Rh (fcc) sigma-7 (321)[1̄11] symmetric tilt grain boundary with Al solute, substituting for Rh 0.5 Å from the boundary plane, one solute atom per 0.81 nm² / r²SCAN (remark: this method missed its lab check) / impurity segregation energy with respect to the substitutional position in bulk Rh (negative = attractive): -0.12 eV